{"formula": "amorphous Si3N4, surface groups: 4.3 NH2/nm² + 4.3 NH/nm²", "case": "tricarbonyl(2,3-dimethylbutadiene)ruthenium adsorbed, 1.16 nm² cell", "xc": "rev-vdW-DF2//r2SCAN+rVV10", "remark": "not checked against measurements; one patch of a glass that a learned potential made; the slab has a lower form", "adsorption energy for molecular (undissociated) adsorption, negative if favorable [eV]": -0.67}
{"formula": "Cu at the Σ5 (001) twist grain boundary in fcc Rh", "case": "most stable site, one solute atom per 0.72 nm²", "xc": "r2SCAN meta-GGA", "shortest Cu–Rh interatomic distance involving the solute [Å]": 2.45, "QTAIM charge of the Cu solute [e]": 0.21, "Voronoi volume of the Cu solute [Å³]": 14.3}
{"formula": "amorphous In-Ga-Zn oxide (In:Ga:Zn = 1:3:2)", "case": "O atom (bonded to 2 In, 1 Ga and 1 Zn; 3.88 Å from the defect) at interstitial H (charge -1; as H on metal; nearest metals Zn at 1.6 Å, Ga at 2.2 Å, Zn at 2.7 Å, Ga at 2.9 Å and In at 3.0 Å)", "xc": "HSE06 on r2SCAN geometries", "remark": "such values missed their lab check; a learned potential made the glass; usually not the lowest form at this charge", "¹⁷O quadrupole coupling constant (C_Q) [MHz]": 2.97}
{"formula": "reaction SiHN(CH3)2* → SiN(CH3)2* + H* on Si-terminated ZrSi2(021) (axes c < a < b)", "xc": "harmonic transition-state theory on r2SCAN+rVV10//rev-vdW-DF2", "remark": "the same calculation in rev-vdW-DF2 missed its lab check on barriers", "log10 of the forward rate coefficient in s⁻¹ at 200 °C": 11.2, "log10 of the forward rate coefficient in s⁻¹ at 300 °C": 11.6, "log10 of the forward rate coefficient in s⁻¹ at 400 °C": 11.9, "common logarithm of the rate constant of the back reaction in s⁻¹ per site, at 300 °C and unit coverages": 4.9}
{"formula": "baddeleyite-type hafnium(IV) oxide", "case": "Ru-for-Hf substitution, charge +2, spin 1, about C1 symmetry, nucleus: Hf with 7 O at 2.03 to 2.23 Å, 3.43 Å from the atom with the most spin", "xc": "PBEsol on HSE06 geometries", "remark": "hardly checked against measurements for such a metal; the isotropic part lacks core polarization", "¹⁷⁷Hf Fermi contact hyperfine interaction [MHz]": 5.89, "¹⁷⁷Hf dipolar HFC A_dip (A∥ = A_iso + 2A_dip) [MHz]": 1.06}
{"formula": "a-HfO2/a-InGa3Zn2O8 interface with a nearby oxygen vacancy", "case": "2.0 Å into the amorphous HfO2 from interface 1, total charge +2, reaction: H in the O vacancy + H on a nearby anion → the vacancy + H2", "xc": "HSE06 + transition-state theory with a kT/h prefactor", "remark": "one path at one site in one model; not checked against measurements", "common logarithm of the forward rate coefficient in s⁻¹, with zero-point correction, at 125 °C": 3.9, "common logarithm of the forward rate coefficient in s⁻¹, with zero-point correction, at 400 °C": 7.8, "log10 of the ZPE-corrected reverse rate constant in s⁻¹ at 125 °C": 6.5, "log10 of the ZPE-corrected reverse rate constant in s⁻¹ at 400 °C": 9.4}
{"formula": "InMe3 adsorbed on Si0.5Ge0.5(100), with OH on each dimer's Si and H on its Ge, on alternate sides of the row", "case": "coverage 0.82 per nm², intact", "xc": "HSE06-D3//r2SCAN+rVV10", "remark": "not checked against measurements; one random arrangement of the alloy; at best metastable, as a reacted form is lower in r2SCAN+rVV10", "adsorption energy, defined as E(adsorbate/surface) − E(surface) − E(free adsorbate) [eV]": -1.10}
{"formula": "the third intermediate in the aqueous cleavage of the Si-Ge bond of SiF3-GeH3 (a cluster model of SiGe) by HF2⁻", "case": "3 further explicit waters, etchant at 1 mol/L, associative path; at this point: with the bond broken and a new group on the center", "xc": "ωB97M-V/SMD//B3LYP-D4", "IAO partial charge of the central Si [e]": 2.10, "IAO partial charge of the leaving germanium atom [e]": -0.31}